Relaxed structures from a DFT study of Mo on Al's site in Ga3AlP4 (P-43m)

They can include metastable forms and reference structures, such as a clean host or a free molecule. Learned potentials proposed many of the starting structures, and made any amorphous part.

A periodic cell (Al11Ga36MoP48, atomic moments summing to 0.8 μB), relaxed in r2SCAN:
96
Lattice="5.4595 10.9189 5.4595 5.4595 5.4595 -10.9189 -5.4595 10.9189 -5.4595" pbc="T T T"
Ga -0.001 13.642 -13.641
P 1.364 15.013 -12.282
Ga 2.729 8.194 -10.915
Al 0.003 10.916 -10.915
Ga 2.731 13.648 -10.918
Al 0 16.376 -10.919
Ga 2.731 19.109 -10.919
P 4.092 9.56 -9.553
P 1.362 12.287 -9.555
P -1.367 15.014 -9.556
P 4.094 15.017 -9.554
P 1.362 17.746 -9.559
P 4.095 20.476 -9.553
Ga 2.726 5.476 -8.184
Ga 0 8.188 -8.189
Ga 5.459 8.194 -8.186
Ga -2.724 10.936 -8.195
Ga 2.729 10.921 -8.19
Ga 5.459 13.648 -8.19
Ga 0 13.651 -8.188
Ga 2.73 16.382 -8.19
Ga 5.46 19.106 -8.189
Ga 2.729 21.837 -8.186
P 4.097 6.827 -6.82
P 1.364 9.556 -6.827
P 6.827 9.559 -6.825
P -1.36 12.286 -6.823
P 4.095 12.285 -6.823
P 1.367 15.017 -6.827
P 6.822 15.013 -6.826
P 4.098 17.743 -6.823
P 1.365 20.472 -6.824
P 6.824 20.473 -6.827
P 4.094 23.196 -6.818
Al 0.005 5.457 -5.458
Ga -2.721 8.183 -5.461
Ga 2.73 8.191 -5.459
Al 0.001 10.916 -5.46
Al 5.457 10.916 -5.461
Ga 2.73 13.649 -5.459
Ga 8.184 13.641 -5.46
Ga -2.725 13.654 -5.462
Al -0.001 16.375 -5.463
Al 5.46 16.375 -5.459
Ga 2.731 19.106 -5.459
Ga 2.73 24.565 -5.46
P 1.364 6.828 -4.098
P -1.363 9.555 -4.096
P 4.093 9.557 -4.094
P -4.107 12.281 -4.109
P 1.361 12.286 -4.098
P 6.819 12.278 -4.095
P -1.365 15.019 -4.093
P 4.096 15.014 -4.094
P 9.556 15.018 -4.095
P 1.364 17.738 -4.102
P 6.82 17.745 -4.099
P 4.091 20.474 -4.092
Ga 0.005 2.734 -2.732
Ga -2.728 5.463 -2.73
Ga 2.73 5.461 -2.732
Ga 0.001 8.189 -2.729
Ga 5.46 8.189 -2.73
Ga -2.728 10.91 -2.727
Ga 2.729 10.922 -2.73
Ga 0 13.649 -2.729
Ga 5.46 13.646 -2.729
Ga 2.732 16.378 -2.731
Ga 0.001 19.101 -2.734
P 1.367 4.101 -1.368
P -1.362 6.825 -1.362
P 4.097 6.825 -1.366
P 1.365 9.558 -1.366
P -1.367 12.284 -1.367
P 4.097 12.283 -1.362
P 1.366 15.016 -1.367
P 6.828 15.014 -1.369
P -1.363 17.74 -1.364
P 4.102 17.737 -1.367
P 1.365 20.478 -1.363
Al 0.002 5.457 0.001
Ga 2.73 8.189 -0.002
Al 0.001 10.918 0.001
Al 5.46 10.915 0
Ga 2.731 13.648 0
Al 0.002 16.377 0.001
Mo 0.004 21.817 0.005
P 1.363 6.826 1.362
P 4.095 9.553 1.361
P 1.37 12.284 1.367
P 6.82 12.286 1.359
P 4.094 15.013 1.364
P 1.365 17.743 1.363
Ga 2.731 5.464 2.731
Ga 2.73 10.908 2.729
P 4.114 12.271 4.113

A periodic cell (Al5Ga18MoP24, charge +2, net moment 1 μB), relaxed in HSE06 with forces of up to 0.14 eV/Å left:
48
Lattice="-5.4595 -5.4595 5.4595 -5.4595 5.4595 5.4595 -5.4595 0 -10.9189" pbc="T T T"
P -6.814 1.367 -6.818
Ga -8.145 -2.698 -5.509
Al -5.453 0.003 -5.441
Ga -8.162 2.71 -5.414
P -9.579 -4.073 -4.123
P -6.822 -1.369 -4.098
P -9.546 1.349 -4.101
P -12.234 4.085 -4.138
Ga -2.757 -0.049 -2.759
Ga -10.949 -2.695 -2.699
Ga -8.172 -0.004 -2.728
Ga -10.858 2.709 -2.714
Ga -5.464 2.723 -2.725
P -6.828 -4.083 -1.392
P -9.534 -1.368 -1.372
P -4.109 -1.362 -1.362
P -12.268 1.364 -1.373
P -6.823 1.366 -1.364
P -9.558 4.107 -1.356
Ga -8.187 -2.743 -0.007
Al -10.895 -0.002 -0.011
Al -5.476 0 -0.001
Ga -8.187 2.727 -0.007
P -6.818 4.107 1.345
P -9.546 -4.084 1.376
P -12.264 -1.358 1.351
P -6.835 -1.37 1.356
P -9.547 1.364 1.352
P -4.105 1.37 1.36
Ga -5.423 -2.696 2.686
Ga -13.62 -0.049 2.746
Ga -8.199 -0.007 2.712
Ga -2.745 0.053 2.743
Ga -10.91 2.723 2.708
Ga -5.516 2.713 2.7
P -6.791 -4.077 4.112
P -9.554 -1.367 4.083
P -4.083 -1.361 4.078
P -6.827 1.351 4.085
P -4.15 4.093 4.134
Al -10.924 0.002 5.428
Ga -8.211 2.706 5.402
Mo -5.462 -5.435 5.461
Ga -8.227 -2.697 5.491
Al -5.458 0.009 5.451
P -6.832 -1.358 6.829
P -9.564 1.362 6.809
Ga -8.167 0.054 8.16

A periodic cell (Al5Ga18MoP24, charge +1, net moment 2 μB), relaxed in HSE06:
48
Lattice="-5.4595 -5.4595 5.4595 -5.4595 5.4595 5.4595 -5.4595 0 -10.9189" pbc="T T T"
P -6.821 1.37 -6.818
Ga -8.169 -2.707 -5.487
Al -5.458 0.002 -5.452
Ga -8.18 2.722 -5.433
P -9.552 -4.083 -4.091
P -6.825 -1.365 -4.096
P -9.553 1.358 -4.096
Ga -10.942 -2.705 -2.713
Ga -8.186 -0.004 -2.728
Ga -2.749 -0.023 -2.747
Ga -10.885 2.721 -2.717
Ga -5.461 2.726 -2.726
P -6.826 -4.09 -1.37
P -9.551 -1.364 -1.363
P -4.105 -1.363 -1.366
P -12.278 1.368 -1.366
P -6.825 1.364 -1.366
P -9.554 4.102 -1.358
Ga -8.19 -2.735 -0.002
Al -10.911 0.003 0.001
Al -5.468 0.002 -0.003
Ga -8.189 2.726 -0.002
P -9.554 -4.089 1.366
P -12.274 -1.363 1.362
P -6.828 -1.365 1.36
P -9.552 1.364 1.363
P -4.102 1.369 1.364
P -6.826 4.102 1.356
Ga -5.437 -2.705 2.71
Ga -13.631 -0.024 2.743
Ga -8.194 -0.005 2.725
Ga -2.743 0.031 2.744
Ga -10.919 2.725 2.721
Ga -5.493 2.722 2.715
P -6.826 -4.085 4.088
P -9.556 -1.364 4.094
P -4.093 -1.354 4.092
P -6.827 1.359 4.092
P -4.102 4.1 4.098
Al -10.923 0.002 5.45
Ga -8.202 2.719 5.43
Mo -5.466 -5.447 5.466
Ga -8.209 -2.708 5.482
Al -5.461 0.007 5.459
P -6.829 -1.352 6.826
P -9.56 1.368 6.818
P -6.827 4.091 6.827
Ga -8.179 0.032 8.173

A periodic cell (Al5Ga18MoP24, net moment 1 μB), relaxed in HSE06:
48
Lattice="-5.4595 -5.4595 5.4595 -5.4595 5.4595 5.4595 -5.4595 0 -10.9189" pbc="T T T"
P -6.811 1.368 -6.829
Ga -8.178 -2.707 -5.468
Al -5.453 0.006 -5.461
Ga -8.182 2.716 -5.457
P -9.555 -4.083 -4.099
P -6.815 -1.354 -4.096
P -9.551 1.358 -4.093
Ga -10.921 -2.708 -2.725
Ga -8.186 -0.001 -2.73
Ga -2.734 -0.015 -2.736
Ga -10.912 2.717 -2.725
Ga -5.461 2.73 -2.729
P -6.832 -4.089 -1.372
P -9.55 -1.354 -1.357
P -4.1 -1.368 -1.366
P -12.287 1.368 -1.359
P -6.823 1.366 -1.366
P -9.554 4.094 -1.363
Ga -8.19 -2.73 -0.002
Al -10.922 0.004 0.003
Al -5.459 0.004 -0.004
Ga -8.19 2.727 -0.002
P -9.548 -4.089 1.368
P -12.28 -1.368 1.364
P -6.828 -1.357 1.355
P -9.556 1.366 1.364
P -4.094 1.369 1.357
P -6.826 4.094 1.36
Ga -5.456 -2.709 2.721
Ga -13.645 -0.015 2.732
Ga -8.194 -0.001 2.727
Ga -2.732 0.02 2.732
Ga -10.919 2.73 2.725
Ga -5.468 2.719 2.723
P -6.826 -4.082 4.095
P -9.566 -1.353 4.092
P -4.09 -1.351 4.089
P -6.829 1.358 4.091
P -4.102 4.088 4.102
Mo -5.464 -5.451 5.462
Ga -8.202 -2.707 5.462
Al -10.928 0.006 5.459
Al -5.461 0.005 5.459
Ga -8.198 2.716 5.455
P -6.832 -1.35 6.829
P -9.568 1.367 6.827
P -6.824 4.085 6.821
Ga -8.189 0.02 8.185

A periodic cell (Al5Ga18MoP24, charge +3), relaxed in HSE06 with forces of up to 0.20 eV/Å left:
48
Lattice="-5.4595 -5.4595 5.4595 -5.4595 5.4595 5.4595 -5.4595 0 -10.9189" pbc="T T T"
Ga -8.224 0.078 -8.152
P -6.822 1.375 -6.807
Ga -8.141 -2.687 -5.513
Al -5.466 0 -5.428
Ga -8.155 2.704 -5.382
P -9.586 -4.108 -4.12
P -6.824 -1.381 -4.079
P -9.553 1.348 -4.097
P -12.225 4.146 -4.143
Ga -2.781 -0.058 -2.771
Ga -10.97 -2.685 -2.689
Ga -8.175 -0.01 -2.721
Ga -10.827 2.701 -2.69
Ga -5.475 2.714 -2.723
P -6.823 -4.086 -1.381
P -9.529 -1.381 -1.371
P -4.12 -1.351 -1.355
P -12.273 1.374 -1.373
P -6.831 1.359 -1.361
P -9.557 4.117 -1.342
Ga -8.19 -2.756 -0.001
Al -10.889 -0.003 -0.017
Al -5.494 -0.006 0.013
Ga -8.187 2.714 -0.001
P -6.822 4.12 1.342
P -9.557 -4.085 1.378
P -6.851 -1.382 1.372
P -12.261 -1.347 1.352
P -9.547 1.359 1.356
P -4.114 1.373 1.368
Ga -5.409 -2.686 2.687
Ga -8.207 -0.011 2.72
Ga -10.908 2.711 2.716
Ga -5.549 2.703 2.684
Ga -13.603 -0.057 2.767
P -6.796 -4.114 4.125
P -9.558 -1.38 4.078
P -4.085 -1.359 4.085
P -6.824 1.348 4.092
P -4.165 4.154 4.147
Al -10.912 0.002 5.428
Ga -8.224 2.701 5.376
Mo -5.463 -5.428 5.465
Ga -8.24 -2.686 5.51
Al -5.457 0.008 5.455
P -6.831 -1.354 6.828
P -9.558 1.374 6.812
Ga -8.151 0.075 8.144

A periodic cell (Al5Ga18MoP24, charge -3), relaxed in HSE06:
48
Lattice="-5.4595 -5.4595 5.4595 -5.4595 5.4595 5.4595 -5.4595 0 -10.9189" pbc="T T T"
P -9.577 -1.372 -6.799
P -6.797 1.355 -6.847
Al -5.436 0.015 -5.466
Ga -8.18 2.731 -5.514
Ga -8.233 -2.752 -5.417
P -9.623 -4.186 -4.191
P -6.819 -1.319 -4.111
P -9.56 1.391 -4.104
Ga -10.868 -2.768 -2.794
Ga -5.471 -2.684 -2.731
Ga -13.623 -0.006 -2.749
Ga -8.198 0.024 -2.738
Ga -2.703 0.047 -2.695
Ga -10.96 2.728 -2.717
P -6.837 -4.075 -1.366
P -4.088 -1.365 -1.359
P -14.969 -1.32 -1.394
P -9.576 -1.333 -1.366
P -6.816 1.387 -1.381
P -9.552 4.105 -1.383
P -12.299 1.356 -1.335
Ga -8.184 -2.664 -0.008
Al -10.924 0.007 0.019
Al -5.455 0.011 -0.021
Ga -8.191 2.758 -0.004
P -4.091 1.368 1.339
P -9.531 -4.071 1.352
P -12.288 -1.367 1.36
P -1.45 -1.374 1.433
P -6.8 -1.33 1.355
P -9.558 1.384 1.374
P -6.835 4.104 1.377
Ga -10.903 -2.689 2.721
Ga -13.671 0.042 2.689
Ga -8.177 0.021 2.729
Ga -2.761 0.01 2.747
Ga -5.414 2.749 2.731
Ga -5.502 -2.763 2.783
P -9.553 -1.326 4.104
P -6.822 1.392 4.1
P -6.738 -4.186 4.176
Ga -8.139 -2.76 5.407
Al -10.943 0.007 5.464
Al -5.462 -0.007 5.458
Ga -8.215 2.714 5.502
Mo -5.491 5.284 5.492
P -6.798 -1.38 6.793
P -9.587 1.344 6.85

A periodic cell (Al5Ga18MoP24, charge -1, net moment 2 μB), relaxed in HSE06:
48
Lattice="-5.4595 -5.4595 5.4595 -5.4595 5.4595 5.4595 -5.4595 0 -10.9189" pbc="T T T"
P -6.801 1.361 -6.84
Ga -8.193 -2.729 -5.452
Al -5.444 0.012 -5.467
Ga -8.181 2.735 -5.5
Mo -10.943 5.365 -5.432
P -9.566 -4.12 -4.145
P -6.815 -1.338 -4.107
P -9.56 1.388 -4.105
Ga -10.892 -2.743 -2.762
Ga -5.464 -2.711 -2.735
Ga -8.195 0.018 -2.744
Ga -2.718 0.01 -2.715
Ga -10.948 2.729 -2.723
P -6.833 -4.084 -1.373
P -4.095 -1.365 -1.362
P -14.968 -1.322 -1.397
P -9.557 -1.348 -1.368
P -12.287 1.352 -1.35
P -6.822 1.374 -1.371
P -9.554 4.096 -1.374
Ga -8.188 -2.707 -0.004
Al -10.921 0 0.008
Al -5.458 0.007 -0.006
Ga -8.19 2.74 -0.003
P -9.542 -4.083 1.366
P -12.285 -1.37 1.362
P -1.45 -1.371 1.429
P -6.82 -1.347 1.361
P -9.556 1.373 1.367
P -4.093 1.365 1.35
P -6.828 4.095 1.37
Ga -10.913 -2.714 2.728
Ga -13.659 0.008 2.71
Ga -8.181 0.017 2.738
Ga -5.426 2.747 2.731
Ga -5.478 -2.74 2.751
Ga -2.765 0.01 2.76
P -6.793 -4.124 4.128
P -4.117 -1.362 4.115
P -9.558 -1.344 4.1
P -6.818 1.389 4.1
Ga -8.174 -2.735 5.439
Al -10.937 0.004 5.462
Al -5.463 0.004 5.46
Ga -8.213 2.717 5.488
P -6.804 -1.366 6.802
P -9.582 1.347 6.837
Ga -8.16 0 8.16

A periodic cell (Al5Ga18MoP24, charge -1), relaxed in HSE06:
48
Lattice="-5.4595 -5.4595 5.4595 -5.4595 5.4595 5.4595 -5.4595 0 -10.9189" pbc="T T T"
P -6.82 1.367 -6.833
Al -5.455 0.006 -5.477
Ga -8.197 2.73 -5.484
Ga -8.197 -2.729 -5.447
P -9.577 -4.106 -4.114
P -6.81 -1.353 -4.102
P -9.553 1.363 -4.094
P -4.097 1.363 -4.104
Ga -10.903 -2.725 -2.737
Ga -5.46 -2.724 -2.725
Ga -8.188 0.003 -2.735
Ga -2.72 0.019 -2.724
Ga -10.939 2.73 -2.738
P -6.825 -4.096 -1.36
P -4.089 -1.365 -1.368
P -9.557 -1.347 -1.352
P -12.287 1.364 -1.358
P -6.82 1.369 -1.368
P -9.552 4.094 -1.372
Ga -8.191 -2.725 -0.003
Al -10.931 0.006 0.009
Al -5.45 0.004 -0.01
Mo -0.002 -0.001 -0.001
Ga -8.188 2.739 -0.002
P -6.824 -1.35 1.35
P -12.29 -1.366 1.365
P -1.355 -1.349 1.352
P -9.556 1.37 1.364
P -4.095 1.362 1.358
P -6.826 4.095 1.369
Ga -10.918 -2.723 2.721
Ga -5.477 -2.726 2.736
Ga -13.66 0.018 2.719
Ga -8.192 0.003 2.733
Ga -2.731 -0.014 2.727
Ga -5.442 2.73 2.736
P -6.807 -4.105 4.113
P -9.569 -1.353 4.1
P -4.102 -1.362 4.102
P -6.828 1.364 4.094
Ga -8.185 -2.728 5.445
Al -10.925 0.008 5.474
Al -5.461 0.004 5.459
Ga -8.185 2.73 5.481
P -6.818 -1.361 6.816
P -9.561 1.367 6.834
Ga -8.19 -0.014 8.19
P -9.568 -1.348 9.566

A periodic cell (Al5Ga18MoP24, charge -2, net moment 3 μB), relaxed in HSE06:
48
Lattice="-5.4595 -5.4595 5.4595 -5.4595 5.4595 5.4595 -5.4595 0 -10.9189" pbc="T T T"
P -6.856 -1.345 -9.514
P -6.827 1.355 -6.849
Al -5.466 0.015 -5.489
Ga -8.199 2.754 -5.508
Ga -8.205 -2.763 -5.428
P -9.518 -4.161 -4.076
P -6.816 -1.339 -4.108
P -9.564 1.385 -4.111
Ga -10.875 -2.768 -2.756
Ga -8.2 0.021 -2.751
Ga -2.751 0.009 -2.762
Ga -5.465 -2.707 -2.724
Ga -13.621 -0.035 -2.739
Ga -10.959 2.738 -2.731
P -4.089 -1.361 -1.365
P -14.999 -1.301 -1.368
P -9.557 -1.338 -1.362
P -6.823 1.376 -1.376
P -9.557 4.093 -1.368
P -6.803 -4.075 -1.331
P -12.287 1.343 -1.347
Ga -8.187 -2.696 -0.001
Al -10.927 0.002 0.014
Al -5.452 0.015 -0.014
Mo -0.034 0.008 0.006
Ga -8.191 2.738 -0.002
P -9.577 -4.075 1.327
P -12.287 -1.367 1.368
P -6.819 -1.328 1.353
P -9.558 1.375 1.372
P -4.092 1.36 1.352
P -6.824 4.089 1.367
Ga -5.49 -2.755 2.736
Ga -10.913 -2.712 2.722
Ga -8.178 0.024 2.745
Ga -2.759 -0.027 2.74
Ga -5.413 2.757 2.747
Ga -13.627 0.009 2.754
P -6.86 -4.131 4.039
P -4.117 -1.392 4.116
P -9.565 -1.337 4.102
P -6.814 1.386 4.108
Ga -8.174 -2.754 5.419
Al -10.918 0.013 5.488
Al -5.461 -0.015 5.459
Ga -8.187 2.744 5.504
P -6.8 -1.395 6.801
P -9.551 1.346 6.846

A periodic cell (Al5Ga18MoP24, charge -2, net moment 1 μB), relaxed in HSE06:
48
Lattice="-5.4595 -5.4595 5.4595 -5.4595 5.4595 5.4595 -5.4595 0 -10.9189" pbc="T T T"
P -6.813 1.361 -6.845
Al -5.452 0.012 -5.475
Ga -8.185 2.735 -5.5
Ga -8.214 -2.745 -5.433
P -9.592 -4.146 -4.148
P -6.817 -1.335 -4.105
P -9.559 1.382 -4.102
Ga -10.883 -2.75 -2.767
Ga -5.468 -2.705 -2.727
Ga -13.627 -0.016 -2.745
Ga -8.191 0.022 -2.739
Ga -2.714 0.034 -2.716
Ga -10.951 2.732 -2.723
P -6.828 -4.085 -1.359
P -4.093 -1.362 -1.368
P -14.984 -1.334 -1.388
P -9.558 -1.339 -1.364
P -6.813 1.378 -1.369
P -9.55 4.1 -1.371
P -12.292 1.357 -1.348
Ga -8.187 -2.697 -0.004
Al -10.928 0.002 0.008
Al -5.45 0.007 -0.008
Ga -8.19 2.744 -0.002
P -9.549 -4.084 1.35
P -12.284 -1.366 1.368
P -1.416 -1.363 1.406
P -6.819 -1.338 1.358
P -9.565 1.377 1.366
P -4.089 1.365 1.351
P -6.833 4.099 1.367
Ga -10.909 -2.708 2.723
Ga -13.663 0.031 2.709
Ga -8.186 0.021 2.733
Ga -2.754 -0.01 2.744
Ga -5.427 2.743 2.731
Ga -5.489 -2.748 2.76
P -6.778 -4.145 4.136
P -4.116 -1.37 4.117
P -9.56 -1.336 4.1
P -6.824 1.383 4.1
Ga -8.161 -2.746 5.422
Al -10.93 0.009 5.471
Al -5.463 -0.003 5.459
Ga -8.205 2.727 5.495
Mo -5.475 5.368 5.473
P -6.804 -1.374 6.799
P -9.571 1.353 6.844

A periodic cell (Al5Ga18MoP24, net moment 3 μB), relaxed in HSE06:
48
Lattice="-5.4595 -5.4595 5.4595 -5.4595 5.4595 5.4595 -5.4595 0 -10.9189" pbc="T T T"
P -6.813 1.365 -6.827
Ga -8.185 -2.73 -5.468
Al -5.452 0.007 -5.459
Ga -8.169 2.738 -5.469
P -9.564 -4.115 -4.134
P -6.825 -1.354 -4.105
P -9.561 1.394 -4.103
Ga -10.911 -2.742 -2.749
Ga -5.464 -2.72 -2.736
Ga -8.195 0.013 -2.744
Ga -2.731 0.003 -2.729
Ga -10.925 2.746 -2.72
P -6.829 -4.086 -1.37
P -9.554 -1.36 -1.375
P -4.103 -1.356 -1.368
P -14.917 -1.337 -1.445
P -12.274 1.363 -1.363
P -6.825 1.369 -1.371
P -9.55 4.104 -1.364
Ga -8.188 -2.717 -0.003
Al -10.911 0.002 0
Al -5.469 0.003 -0.001
Ga -8.19 2.731 -0.003
P -9.549 -4.084 1.365
P -12.276 -1.358 1.365
P -6.824 -1.361 1.372
P -9.553 1.368 1.368
P -4.106 1.367 1.361
P -6.831 4.102 1.361
P -1.479 -1.356 1.455
Ga -10.915 -2.721 2.73
Ga -5.465 -2.741 2.744
Ga -13.647 0.002 2.723
Ga -8.184 0.012 2.74
Ga -5.454 2.75 2.72
Ga -2.796 0.024 2.79
P -6.809 -4.117 4.126
P -9.554 -1.355 4.101
P -4.128 -1.371 4.125
P -6.819 1.395 4.1
Ga -8.19 -2.731 5.462
Al -10.929 0.004 5.457
Al -5.462 0.015 5.459
Ga -8.217 2.733 5.464
Mo -5.469 5.329 5.47
P -6.793 -1.371 6.794
P -9.569 1.36 6.826
Ga -8.127 0.022 8.128

A periodic cell (Al5Ga18MoP24, charge +2, net moment 1 μB), relaxed in DD-RSH-CAM with forces of up to 0.11 eV/Å left:
48
Lattice="-5.4595 -5.4595 5.4595 -5.4595 5.4595 5.4595 -5.4595 0 -10.9189" pbc="T T T"
P -6.812 1.362 -6.817
Ga -8.145 -2.7 -5.509
Al -5.454 0.003 -5.441
Ga -8.161 2.711 -5.416
P -9.584 -4.075 -4.124
P -6.82 -1.367 -4.1
P -9.549 1.348 -4.106
P -12.229 4.085 -4.139
Ga -2.757 -0.046 -2.758
Ga -10.95 -2.695 -2.698
Ga -8.172 -0.003 -2.728
Ga -10.857 2.708 -2.712
Ga -5.465 2.724 -2.726
P -6.825 -4.085 -1.388
P -9.536 -1.364 -1.369
P -4.112 -1.358 -1.359
P -12.266 1.358 -1.37
P -6.821 1.364 -1.362
P -9.561 4.112 -1.354
Ga -8.187 -2.743 -0.007
Al -10.894 -0.002 -0.011
Al -5.477 0 -0.001
Ga -8.187 2.729 -0.008
P -12.261 -1.354 1.347
P -9.549 1.363 1.349
P -6.816 4.113 1.342
P -9.55 -4.087 1.372
P -6.832 -1.366 1.353
P -4.107 1.364 1.358
Ga -5.423 -2.696 2.685
Ga -13.62 -0.046 2.744
Ga -8.199 -0.006 2.713
Ga -2.744 0.049 2.743
Ga -10.909 2.724 2.709
Ga -5.516 2.712 2.698
P -6.786 -4.079 4.113
P -9.557 -1.365 4.085
P -4.087 -1.36 4.083
P -6.824 1.349 4.089
P -4.155 4.094 4.136
Al -10.924 0.003 5.428
Ga -8.212 2.706 5.404
Mo -5.462 -5.435 5.461
Ga -8.227 -2.699 5.49
Al -5.458 0.008 5.451
P -6.828 -1.357 6.824
P -9.566 1.357 6.807
Ga -8.167 0.049 8.161

A periodic cell (Al5Ga18MoP24, charge +1, net moment 2 μB), relaxed in DD-RSH-CAM:
48
Lattice="-5.4595 -5.4595 5.4595 -5.4595 5.4595 5.4595 -5.4595 0 -10.9189" pbc="T T T"
P -6.818 1.367 -6.816
Ga -8.161 -2.701 -5.487
Al -5.458 0.004 -5.454
Ga -8.177 2.716 -5.429
P -9.55 -4.076 -4.088
P -6.812 -1.359 -4.098
P -9.555 1.35 -4.096
P -4.098 1.365 -4.1
Ga -2.75 -0.024 -2.751
Ga -10.943 -2.699 -2.708
Ga -8.184 -0.01 -2.727
Ga -10.882 2.719 -2.716
Ga -5.462 2.722 -2.728
P -9.554 -1.358 -1.353
P -4.111 -1.357 -1.362
P -12.272 1.367 -1.362
P -6.82 1.357 -1.364
P -9.556 4.105 -1.35
Ga -8.189 -2.739 -0.002
Al -10.915 0.003 0.002
Al -5.467 0.004 -0.002
Ga -8.19 2.718 -0.003
P -6.825 4.104 1.347
P -12.269 -1.358 1.361
P -6.825 -1.36 1.352
P -1.373 -1.37 1.369
P -9.558 1.356 1.36
P -4.109 1.368 1.361
Ga -5.435 -2.7 2.704
Ga -13.63 -0.024 2.747
Ga -8.195 -0.009 2.723
Ga -2.75 0.034 2.748
Ga -10.917 2.722 2.723
Ga -5.498 2.721 2.712
P -6.83 -4.076 4.086
P -9.567 -1.357 4.095
P -4.099 -1.351 4.1
P -12.28 1.365 4.096
P -6.823 1.35 4.093
P -4.097 4.097 4.095
Ga -8.204 2.715 5.424
Mo -5.466 -5.445 5.464
Ga -8.218 -2.701 5.482
Al -10.923 0.003 5.453
Al -5.461 0.01 5.46
P -6.824 -1.349 6.82
P -9.562 1.366 6.814
Ga -8.172 0.035 8.169

A periodic cell (Al5Ga18MoP24, net moment 1 μB), relaxed in DD-RSH-CAM:
48
Lattice="-5.4595 -5.4595 5.4595 -5.4595 5.4595 5.4595 -5.4595 0 -10.9189" pbc="T T T"
P -6.806 1.36 -6.826
Ga -8.178 -2.711 -5.464
Al -5.448 0.005 -5.462
Ga -8.187 2.717 -5.466
P -9.562 -4.087 -4.107
P -6.813 -1.346 -4.102
P -9.555 1.357 -4.097
Ga -10.918 -2.712 -2.725
Ga -5.462 -2.726 -2.735
Ga -8.188 0.001 -2.728
Ga -2.733 -0.008 -2.728
Ga -10.916 2.719 -2.725
P -6.83 -4.092 -1.368
P -4.098 -1.369 -1.36
P -9.559 -1.349 -1.352
P -12.284 1.359 -1.354
P -6.82 1.367 -1.364
P -9.556 4.099 -1.366
Ga -8.19 -2.726 -0.002
Al -10.923 0.005 0.009
Al -5.456 0.005 -0.01
Mo -0.005 0.005 0.004
Ga -8.189 2.735 -0.002
P -6.82 -1.349 1.349
P -9.551 -4.093 1.364
P -12.282 -1.369 1.358
P -9.558 1.367 1.361
P -4.097 1.361 1.352
P -6.823 4.1 1.364
Ga -10.918 -2.725 2.731
Ga -5.46 -2.712 2.722
Ga -13.647 -0.009 2.725
Ga -8.192 0.001 2.726
Ga -2.731 0.012 2.732
Ga -5.463 2.721 2.724
P -6.817 -4.087 4.104
P -4.095 -1.352 4.095
P -9.567 -1.345 4.099
P -6.824 1.357 4.095
P -4.107 4.095 4.104
Ga -8.201 -2.712 5.458
Al -10.933 0.006 5.459
Al -5.461 0.004 5.459
Ga -8.196 2.714 5.463
P -6.826 -1.352 6.822
P -9.575 1.358 6.826
P -6.82 4.089 6.818
Ga -8.19 0.012 8.185

A periodic cell (Al5Ga18MoP24, charge -2, net moment 1 μB), relaxed in DD-RSH-CAM:
48
Lattice="-5.4595 -5.4595 5.4595 -5.4595 5.4595 5.4595 -5.4595 0 -10.9189" pbc="T T T"
P -6.804 1.356 -6.841
Al -5.446 0.01 -5.472
Ga -8.185 2.732 -5.504
Ga -8.216 -2.744 -5.435
P -9.599 -4.147 -4.155
P -6.816 -1.334 -4.111
P -9.564 1.383 -4.107
Ga -10.885 -2.749 -2.77
Ga -5.468 -2.703 -2.728
Ga -13.632 -0.011 -2.741
Ga -8.198 0.018 -2.743
Ga -2.712 0.036 -2.71
Ga -10.955 2.731 -2.725
P -6.829 -4.087 -1.359
P -4.092 -1.362 -1.363
P -14.991 -1.329 -1.38
P -9.568 -1.338 -1.361
P -6.816 1.374 -1.373
P -9.553 4.102 -1.374
P -12.289 1.353 -1.341
Ga -8.187 -2.693 -0.004
Al -10.926 0.004 0.015
Al -5.453 0.007 -0.014
Ga -8.19 2.746 -0.004
P -4.094 1.36 1.343
P -9.547 -4.086 1.351
P -12.286 -1.365 1.363
P -1.41 -1.359 1.397
P -6.808 -1.339 1.356
P -9.561 1.375 1.369
P -6.83 4.101 1.369
Ga -10.909 -2.706 2.723
Ga -13.665 0.033 2.704
Ga -8.179 0.016 2.736
Ga -2.75 -0.005 2.74
Ga -5.423 2.741 2.731
Ga -5.487 -2.749 2.764
P -6.772 -4.148 4.146
P -4.115 -1.362 4.116
P -9.56 -1.336 4.105
P -6.818 1.384 4.104
Ga -8.159 -2.746 5.425
Al -10.936 0.006 5.467
Al -5.463 -0.003 5.459
Ga -8.205 2.722 5.498
Mo -5.474 5.367 5.475
P -6.805 -1.367 6.8
P -9.581 1.347 6.84

A periodic cell (Al5Ga18MoP24, charge +3), relaxed in DD-RSH-CAM with forces of up to 0.20 eV/Å left:
48
Lattice="-5.4595 -5.4595 5.4595 -5.4595 5.4595 5.4595 -5.4595 0 -10.9189" pbc="T T T"
Ga -8.223 0.075 -8.152
P -6.818 1.37 -6.805
Mo -10.923 -5.427 -5.454
Ga -8.142 -2.689 -5.512
Al -5.467 0 -5.427
Ga -8.156 2.705 -5.386
P -9.59 -4.112 -4.123
P -6.821 -1.378 -4.081
P -9.556 1.347 -4.102
P -4.101 1.372 -4.084
P -12.22 4.15 -4.147
Ga -2.78 -0.057 -2.77
Ga -10.969 -2.686 -2.69
Ga -8.175 -0.009 -2.722
Ga -10.829 2.701 -2.689
Ga -5.476 2.716 -2.724
P -6.82 -4.088 -1.378
P -9.531 -1.378 -1.369
P -12.272 1.368 -1.37
P -6.829 1.357 -1.358
P -4.121 -1.347 -1.35
P -9.561 4.122 -1.34
Ga -8.19 -2.757 -0.001
Al -10.887 -0.002 -0.018
Al -5.495 -0.005 0.013
Ga -8.187 2.717 -0.001
P -12.259 -1.343 1.346
P -6.818 4.124 1.34
P -6.85 -1.379 1.37
P -9.549 1.357 1.353
P -4.115 1.367 1.364
Ga -5.41 -2.687 2.687
Ga -8.206 -0.009 2.721
Ga -10.906 2.712 2.717
Ga -5.547 2.703 2.684
Ga -13.603 -0.056 2.766
P -6.791 -4.119 4.129
P -9.561 -1.377 4.08
P -4.089 -1.358 4.089
P -6.82 1.347 4.096
P -4.17 4.159 4.151
Al -10.912 0.002 5.427
Ga -8.223 2.701 5.38
Ga -8.24 -2.688 5.509
Al -5.457 0.007 5.455
P -6.827 -1.353 6.823
P -9.561 1.369 6.811
Ga -8.152 0.071 8.145
